{"formula": "nitrogen replacing a dangling-bond germanium atom back-bonded to three germanium atoms close to the Ge(001)–GeO₂ interface", "case": "1.4 Å into the Ge from interface 2", "xc": "DFT-HSE06", "remark": "one site in one model; not checked against measurements", "passivation reaction energy (negative if exothermic) exchanging atoms with N2 molecules and Ge (Fermi level at mid-gap of Ge) [eV]": 1.78}